Calculated properties

TiWNi2Si2 [P21/m], at 2.5 GPa; DFT-r2SCAN; average DOS within approximately ±0.4 eV of the Fermi level: 0.582 states/eV per atom